Calculated properties

PBEsol predicts that rhombohedral ordered Mg0.8Hg0.2Te [#166] (at p = 2 GPa) has a N(E) within ~0.2 eV of EF of 0.226 states/eV per atom.
r2SCAN predicts that CaPdP [P63/mmc] (-2% biaxial strain in the (10-10) plane) has a N(E) within ~0.2 eV of EF of 0.594 states/eV per atom, a strain-induced change in total energy of 7.426 meV/atom and a mean in-plane normal stress in the tension-positive convention of -2.936 GPa.
OFR2 gives tetragonal CrCuTa2 [#123] a N(E) within ~0.2 eV of EF of 0.902 states/eV per atom and an average vF of 2.919 10⁵ m/s.
PBEsol predicts that trigonal Hg2S2SnTe [#156] has a N(E) within ~0.2 eV of EF of 0.240 states/eV per atom.
PBEsol predicts that rhombohedral C3Ge3Si4 [#160] (+3% [11-20] uniaxial strain) has a N(E) within ~0.2 eV of EF of 0.173 states/eV per atom, a strain-induced change in total energy of 5.567 meV/atom and a uniaxial stress (tension positive) of 4.336 GPa.
LDA predicts that orthorhombic CrFeIr2 [#47] has a N(E) within ~0.2 eV of EF of 1.125 states/eV per atom, an average vF of 3.387 10⁵ m/s, a spin polarization near the Fermi level of 1.09 %, a GH of 196.8 GPa, a polycrystalline Young's modulus (Hill) of 487.4 GPa and a largest on-site spin moment of 1.624 Bohr magnetons.
LDA predicts that orthorhombic AgAl6CoRu2 [#38] has a N(E) within ~0.2 eV of EF of 0.362 states/eV per atom.
PBEsol gives hexagonal CoGd6Te2 [#189] a N(E) within ~0.2 eV of EF of 1.236 states/eV per atom, a spin polarization near the Fermi level of -15.56 % and a largest on-site spin moment of 6.929 Bohr magnetons.
HSE06 predicts that HfNb3Mo3Al [R3] (remark: doubtful: the average over energy may be far from the value at the Fermi level itself, and can even change the other way) has a N(E) within ~0.2 eV of EF of 0.287 states/eV per atom.
r2SCAN+rVV10 gives orthorhombic CaGePd3 [#74] a N(E) within ~0.2 eV of EF of 0.421 states/eV per atom.
WC gives rhombohedral LaN2Zr [#166] (under biaxial strain of +2.25% in the (0001) plane) a N(E) within ~0.2 eV of EF of 0.273 states/eV per atom and an average vF of 7.268 10⁵ m/s.
optB88-vdW predicts that tetragonal Ge2Si2U3 [#139] has a N(E) within ~0.2 eV of EF of 1.523 states/eV per atom.
PBEsol gives Rb4PtAs2 [R-3m] a N(E) within ~0.2 eV of EF of 0.913 states/eV per atom.
OFR2 predicts that Ti4Ru5Al [P4/mmm] (+2.4% uniaxial strain along [100]) has a N(E) within ~0.2 eV of EF of 0.248 states/eV per atom.
vdW-DF2 predicts that monoclinic Al5Cu2Ir2Ni [#8] (at the lattice parameters of Co2NiCu2Al5) has a N(E) within ~0.2 eV of EF of 0.354 states/eV per atom.
LDA gives MnCoS2 [P-4m2] a N(E) within ~0.2 eV of EF of 0.675 states/eV per atom and an average vF of 2.224 10⁵ m/s.